Computed values

At the TASK on r2SCAN+rVV10 geometries level, a ferroelectric o-phase (Pca21) Hf<sub>0.5</sub>Zr<sub>0.5</sub>O<sub>2</sub> (001) layer between two grounded Zr-terminated ZrB<sub>2</sub> (0001) contacts (film thickness 8 cation planes, chemically ordered alloy, AlB<sub>2</sub>-structured ZrB<sub>2</sub> strained in-plane to match the film, atomically sharp interfaces, single-domain state, P measured from cubic fluorite) (remark: the same calculation in HSE06 missed its lab check; the film became distorted at an interface) shows a conduction-band offset from the electrode Fermi level (P away from the interface) of 1.20 eV and a Schottky barrier for electrons Φ<sub>Bn</sub> (P toward the contact) of 0.41 eV. At the r2SCAN+rVV10 level, a ferroelectric o-phase (Pca21) ZrO<sub>2</sub> (001) layer between two grounded Ti-terminated TiN (111) contacts (8 cation planes thick, rock-salt TiN strained to fit the film, abrupt single-domain model, polarization counted from cubic fluorite, with 1/2 O removed for each outermost cation at its top interface, polarized toward the top interface) (remark: the same calculation in HSE06 missed its lab check; a band edge is near the Fermi level in r2SCAN+rVV10, so carriers may spill into the film; electrons in the film probably pin an interface's barrier) shows a conduction-band offset from the electrode Fermi level (P away from the interface) of 0.87 eV, a Schottky barrier for electrons Φ<sub>Bn</sub> (P toward the contact) of 0.23 eV, a φ<sub>Bp</sub> at the interface where P points from the electrode into the film of 3.56 eV and a p-type Schottky barrier with polarisation pointing towards the interface of 4.20 eV. At the LDA on r2SCAN+rVV10 geometries level, a wurtzite-phase ZnO (0001) layer between two grounded Ti (0001) contacts (film of 8 cation planes, hcp Ti strained in-plane to the film, one polarization domain) (remark: the same calculation in HSE06 missed its lab check; an electrode reconstructed; an interface reacted; carriers spilled into the film in r2SCAN+rVV10, so barriers and fields reflect a pinned band edge, not the interface) shows a conduction-band offset from the electrode Fermi level (P away from the interface) of -0.92 eV, a Schottky barrier for electrons Φ<sub>Bn</sub> (P toward the contact) of -0.42 eV, a φ<sub>Bp</sub> at the interface where P points from the electrode into the film of 1.67 eV and a p-type Schottky barrier with polarisation pointing towards the interface of 1.18 eV. At the HSE06 band edges on the r2SCAN+rVV10 line-up level, a tetragonal P4mm KNbO<sub>3</sub>(001) ferroelectric capacitor with Ir(001) electrodes under short-circuit boundary conditions (thickness 16 cation planes, NbO<sub>2</sub> at the lower interface and KO at the upper, fcc Ir at the film's in-plane lattice constant, abrupt interfaces, one domain, P↑ pointing at the top interface) (remark: this method missed its lab check; sensitive to the k-mesh; a band edge is near the Fermi level in r2SCAN+rVV10, so carriers may spill into the film) shows a conduction-band offset from the electrode Fermi level (P away from the interface) of 0.47 eV, a Schottky barrier for electrons Φ<sub>Bn</sub> (P toward the contact) of 0.24 eV, a φ<sub>Bp</sub> at the interface where P points from the electrode into the film of 2.44 eV and a p-type Schottky barrier with polarisation pointing towards the interface of 2.67 eV. At the HSE06 band edges on the r2SCAN+rVV10 line-up level, a short-circuited capacitor of tetragonal P4mm PbTiO<sub>3</sub> (001) between a SrO-terminated SrRuO<sub>3</sub>(001) bottom electrode and a Pt(001) top electrode (17 cation layers ending in TiO<sub>2</sub>, cubic perovskite SrRuO<sub>3</sub> and fcc Pt coherently strained to the film, ideal abrupt interfaces, single-domain, P ↓) (remark: this method missed its lab check; carriers spilled into the film in r2SCAN+rVV10, so barriers and fields reflect a pinned band edge, not the interface) shows a conduction-band offset from the electrode Fermi level (P away from the interface) of 1.15 eV, a Schottky barrier for electrons Φ<sub>Bn</sub> (P toward the contact) of 0.09 eV, a φ<sub>Bp</sub> at the interface where P points from the electrode into the film of 1.73 eV and a p-type Schottky barrier with polarisation pointing towards the interface of 2.80 eV. According to HSE06 band edges on the r2SCAN+rVV10 line-up, a zero-bias MIM junction of FE Hf<sub>0.5</sub>Zr<sub>0.5</sub>O<sub>2</sub>(001) (Pca2_1) with Mo(110) on both sides (8 cation planes thick, ordered alloy, bcc Mo strained to fit the film, abrupt single-domain model, polarization counted from cubic fluorite, with V in place of all the outermost cations and 1/2 O added for each outermost cation at its top interface, polarized toward the top interface) (remark: this method missed its lab check; sensitive to spin) has a conduction-band offset from the electrode Fermi level (P away from the interface) of 2.10 eV, a Schottky barrier for electrons Φ<sub>Bn</sub> (P toward the contact) of 2.73 eV, a φ<sub>Bp</sub> at the interface where P points from the electrode into the film of 3.68 eV and a p-type Schottky barrier with polarisation pointing towards the interface of 3.05 eV. At the PBEsol on r2SCAN+rVV10 geometries level, a shorted capacitor of polar (Pca21) Hf0.5Zr0.5O2 (001) between RuAl(110) electrodes (8 cation planes thick, ordered alloy, CsCl-type RuAl strained to fit the film, abrupt single-domain model, polarization counted from cubic fluorite, with 1/2 O removed for each outermost cation at its top interface, polarized toward the top interface) (remark: the same calculation in HSE06 missed its lab check) shows a conduction-band offset from the electrode Fermi level (P away from the interface) of 1.43 eV, a Schottky barrier for electrons Φ<sub>Bn</sub> (P toward the contact) of 1.40 eV, a φ<sub>Bp</sub> at the interface where P points from the electrode into the film of 2.63 eV and a p-type Schottky barrier with polarisation pointing towards the interface of 2.66 eV. According to HSE06 band edges on the r2SCAN+rVV10 line-up, (0001)-oriented wurtzite Al<sub>0.86</sub>B<sub>0.14</sub>N between short-circuited niobium-terminated NbN(111) electrodes (8 cation layers thick, ordered alloy with zigzag minority-cation chains, rock-salt NbN strained to match the film, single domain) (remark: this method missed its lab check; an electrode reconstructed; an interface reacted) has a conduction-band offset from the electrode Fermi level (P away from the interface) of 2.14 eV, a Schottky barrier for electrons Φ<sub>Bn</sub> (P toward the contact) of 2.58 eV, a φ<sub>Bp</sub> at the interface where P points from the electrode into the film of 3.75 eV and a p-type Schottky barrier with polarisation pointing towards the interface of 3.31 eV. At the HSE06 band edges on the r2SCAN+rVV10 line-up level, a shorted capacitor of polar (Pca21) ZrO2 (111) between Ru(0001) electrodes (6 cation planes thick, hcp Ru strained to fit the film, abrupt single-domain model, polarization counted from cubic fluorite, with 1/2 O removed and 1/2 F added for each outermost cation at its top interface, polarized toward the top interface) (remark: this method missed its lab check) shows a conduction-band offset from the electrode Fermi level (P away from the interface) of 2.00 eV, a Schottky barrier for electrons Φ<sub>Bn</sub> (P toward the contact) of 2.15 eV, a φ<sub>Bp</sub> at the interface where P points from the electrode into the film of 3.49 eV and a p-type Schottky barrier with polarisation pointing towards the interface of 3.34 eV. According to RPBE on r2SCAN+rVV10 geometries, a ferroelectric o-phase (Pca21) Hf<sub>0.5</sub>Zr<sub>0.5</sub>O<sub>2</sub> (001) layer between two grounded Ti-terminated TiN (111) contacts (8 cation planes thick, ordered alloy, rock-salt TiN strained to fit the film, abrupt single-domain model, polarization counted from cubic fluorite, with Nb in place of all the outermost cations and 1/2 O added for each outermost cation at its top interface, polarized toward the top interface) (remark: the same calculation in HSE06 missed its lab check) has a conduction-band offset from the electrode Fermi level (P away from the interface) of 0.86 eV, a Schottky barrier for electrons Φ<sub>Bn</sub> (P toward the contact) of 1.20 eV, a φ<sub>Bp</sub> at the interface where P points from the electrode into the film of 3.30 eV and a p-type Schottky barrier with polarisation pointing towards the interface of 2.97 eV. At the HSE06 band edges on the r2SCAN+rVV10 line-up level, a short-circuited Mo(110)/wurtzite Al<sub>0.67</sub>Sc<sub>0.33</sub>N(0001)/Mo(110) capacitor (8 cation planes thick, ordered alloy with zigzag chains of the rarer cation, bcc Mo strained to fit the film, abrupt single-domain model, with Pt in place of the metal of the electrode's first plane at its top interface, polarized toward the top interface) (remark: this method missed its lab check; an electrode reconstructed) shows a conduction-band offset from the electrode Fermi level (P away from the interface) of 1.37 eV, a Schottky barrier for electrons Φ<sub>Bn</sub> (P toward the contact) of 1.95 eV, a φ<sub>Bp</sub> at the interface where P points from the electrode into the film of 2.90 eV and a p-type Schottky barrier with polarisation pointing towards the interface of 2.32 eV. According to LDA on r2SCAN+rVV10 geometries, a shorted capacitor of tetragonal (P4mm) PbZr0.5Ti0.5O3 (001) between Cr(001) electrodes (16 cation planes thick, ending in (Zr,Ti)O2 below and PbO above, ordered alloy, bcc Cr strained to fit the film, abrupt single-domain model, polarized toward the top interface) (remark: the same calculation in HSE06 missed its lab check; sensitive to spin; a band edge may be pinned at the Fermi level) has a conduction-band offset from the electrode Fermi level (P away from the interface) of 0.32 eV, a Schottky barrier for electrons Φ<sub>Bn</sub> (P toward the contact) of 0.20 eV, a φ<sub>Bp</sub> at the interface where P points from the electrode into the film of 2.02 eV and a p-type Schottky barrier with polarisation pointing towards the interface of 2.14 eV. At the TASK on r2SCAN+rVV10 geometries level, a ferroelectric o-phase (Pca21) HfO<sub>2</sub> (001) layer between two grounded Ti-terminated TiN (111) contacts (8 cation planes thick, rock-salt TiN strained to fit the film, abrupt single-domain model, polarization counted from cubic fluorite, with 1/2 O added and 1/2 H added for each outermost cation at its top interface, polarized toward the top interface) (remark: the same calculation in HSE06 missed its lab check) shows a conduction-band offset from the electrode Fermi level (P away from the interface) of 1.49 eV, a Schottky barrier for electrons Φ<sub>Bn</sub> (P toward the contact) of 1.46 eV, a φ<sub>Bp</sub> at the interface where P points from the electrode into the film of 4.36 eV and a p-type Schottky barrier with polarisation pointing towards the interface of 4.39 eV. According to PBEsol on r2SCAN+rVV10 geometries, a shorted MIM structure with nickel-terminated NiAl(001) plates and a (001)-oriented P4mm PbTiO<sub>3</sub> insulator (film of 16 cation layers, bottom termination TiO<sub>2</sub>, top termination PbO, CsCl-structure NiAl electrodes matched to the film lattice, ideal abrupt interfaces, single-domain, P directed away from the bottom interface) (remark: the same calculation in HSE06 missed its lab check) has a conduction-band offset from the electrode Fermi level (P away from the interface) of 0.83 eV, a Schottky barrier for electrons Φ<sub>Bn</sub> (P toward the contact) of 0.31 eV, a φ<sub>Bp</sub> at the interface where P points from the electrode into the film of 0.84 eV and a p-type Schottky barrier with polarisation pointing towards the interface of 1.37 eV. According to PBEsol with a finer k-mesh on r2SCAN+rVV10 geometries, a shorted capacitor of polar (Pca21) Hf0.5Zr0.5O2 (111) between Pt(111) electrodes (6 cation planes thick, ordered alloy, fcc Pt strained to fit the film, abrupt single-domain model, polarization counted from cubic fluorite, with 1/2 O removed for each outermost cation at its top interface, polarized toward the top interface) (remark: the same calculation in HSE06 missed its lab check; an electrode reconstructed) has a conduction-band offset from the electrode Fermi level (P away from the interface) of 2.09 eV, a Schottky barrier for electrons Φ<sub>Bn</sub> (P toward the contact) of 1.90 eV, a φ<sub>Bp</sub> at the interface where P points from the electrode into the film of 1.93 eV and a p-type Schottky barrier with polarisation pointing towards the interface of 2.12 eV. According to PBEsol on r2SCAN+rVV10 geometries, (0001)-oriented wurtzite Al<sub>0.67</sub>Sc<sub>0.33</sub>N between short-circuited titanium-terminated TiN(111) electrodes (8 cation planes thick, ordered alloy with zigzag chains of the rarer cation, rock-salt TiN strained to fit the film, abrupt single-domain model, with Sc in place of all the outermost cations at its top interface, polarized away from the top interface) (remark: the same calculation in HSE06 missed its lab check; the electrode is strained by up to 5.6%; carriers spilled into the film in r2SCAN+rVV10, so barriers and fields reflect a pinned band edge, not the interface) has a conduction-band offset from the electrode Fermi level (P away from the interface) of -0.59 eV, a Schottky barrier for electrons Φ<sub>Bn</sub> (P toward the contact) of 1.62 eV, a φ<sub>Bp</sub> at the interface where P points from the electrode into the film of 3.65 eV and a p-type Schottky barrier with polarisation pointing towards the interface of 1.44 eV.